Computed values

ordered Cd0.5Hg0.5S (Pmn2_1) by MACE-MPA-0+D3(BJ) (machine-learned potential) → mean atomic volume 26 Å^3/atom
ordered W0.5Mo0.5Ru3 (P-6m2), uniaxial strain ∥ [0001]: -2% by DFT-PBE → mean atomic volume 14 Å^3/atom